Simulation summary

At the r²SCAN level, rutile SnO2 in P42/mnm (+2% biaxial strain in the (110) plane, other dimensions held) shows a wavenumber of the lowest-lying optical phonon at the Brillouin zone centre (negative if imaginary) of 142.8 1/cm.
At the PET-OMat-S (machine-learned potential) level, Ba2MnVO6 in Pmm2, no. 25 shows a wavenumber of the lowest-lying optical phonon at the Brillouin zone centre (negative if imaginary) of -336.5 1/cm.
According to revPBE, trigonal Te in P3221 (+0.8% uniaxial strain along [1-100]) (remark: doubtful: the differences between the cells may be largely numerical noise or rounding) has a wavenumber of the lowest-lying optical phonon at the Brillouin zone centre (negative if imaginary) of 69.33 1/cm.
At the GFN1-xTB (tight binding) level, Ge3Si in P63mc (-0.8% biaxial strain in the (0001) plane) shows a wavenumber of the lowest-lying optical phonon at the Brillouin zone centre (negative if imaginary) of 42.86 1/cm.
At the GGA-PBEsol level, NbP in I41md (-1.5% biaxial strain in the (110) plane) shows a wavenumber of the lowest-lying optical phonon at the Brillouin zone centre (negative if imaginary) of 188.0 1/cm.
According to CHGNet 0.3.0 (machine-learned potential), Ge3Si5 in Amm2 (+4.5% biaxial strain in the (001) plane) has a wavenumber of the lowest-lying optical phonon at the Brillouin zone centre (negative if imaginary) of 63.88 1/cm.
At the revPBE level, hcp Ni in P63/mmc shows a wavenumber of the lowest-lying optical phonon at the Brillouin zone centre (negative if imaginary) of 110.0 1/cm.
At the SevenNet-l3i5 (machine-learned potential) level, Sr3Si2As4 in C2/c, no. 15 shows a wavenumber of the lowest-lying optical phonon at the Brillouin zone centre (negative if imaginary) of 48.34 1/cm.